DFT results

Task: estimate the rigid-ion Morse (force field) result for SrBaTi₂O₆ (space group P4/mmm, #123) (remark: without LO-TO splitting).
Answer: highest zone-center phonon 713 cm⁻¹